DFT results

Ti4AgC3 (No. 194) / HSE12 / average DOS within approximately ±0.4 eV of the Fermi level 0.261 states/eV per atom
Zr2Ti2CrN5 (R3m) / r2SCAN / average DOS within approximately ±0.4 eV of the Fermi level 0.332 states/eV per atom / spin polarization near the Fermi level -7.31 % / highest spin magnetic moment among all atomic sites 2.417 μ_B
RhSn2 (No. 140), Sc on the Sn site, substituted fraction x = 1/16 / PBEsol / average DOS within approximately ±0.4 eV of the Fermi level 0.394 states/eV per atom
CoPt4Ni3 (C2/m), neutral Ni-on-Pt antisite (next to 6 Ni and 6 Pt), 24-atom cell / r2SCAN / average DOS within approximately ±0.4 eV of the Fermi level 0.740 states/eV per atom / spin polarization near the Fermi level -53.65 % / net spin magnetic moment per cell 17.61 μ_B / highest spin magnetic moment among all atomic sites 2.110 μ_B
Pt3Au (No. 12) / PBEsol / average DOS within approximately ±0.4 eV of the Fermi level 1.162 states/eV per atom
Fe3CoPtNi3 (No. 69), Cu on the Ni site (site 1 of 3), 16.7% Cu-doped / MS1 / average DOS within approximately ±0.4 eV of the Fermi level 0.622 states/eV per atom / spin polarization near the Fermi level -50.57 % / highest spin magnetic moment among all atomic sites 3.018 μ_B
Y3Zn4Al7 (No. 12) / PBEsol / average DOS within approximately ±0.4 eV of the Fermi level 0.368 states/eV per atom
Pd3Au4 (Immm), neutral Pd-on-Au antisite (next to 4 Au and 8 Pd), 35-atom cell / r²SCAN+SOC / average DOS within approximately ±0.4 eV of the Fermi level 0.737 states/eV per atom
Ti2Pt3Ni3 (Pmmm), Mn substituting for Ti, 1 in 8 / r²SCAN+rVV10 / average DOS within approximately ±0.4 eV of the Fermi level 0.401 states/eV per atom / spin polarization near the Fermi level -13.74 % / net spin magnetic moment per cell 5.682 μ_B / highest spin magnetic moment among all atomic sites 4.155 μ_B
MgLaPt4Al2 (No. 166), Cd on the Al site, substituted fraction x = 1/8 / TM / average DOS within approximately ±0.4 eV of the Fermi level 0.403 states/eV per atom
Hf3CoGe2 (No. 62) / r²SCAN+rVV10 / average DOS within approximately ±0.4 eV of the Fermi level 0.570 states/eV per atom
RhMn3Te8 (No. 166) / PBEsol / average DOS within approximately ±0.4 eV of the Fermi level 0.466 states/eV per atom / spin polarization near the Fermi level 24.27 % / highest spin magnetic moment among all atomic sites 3.615 μ_B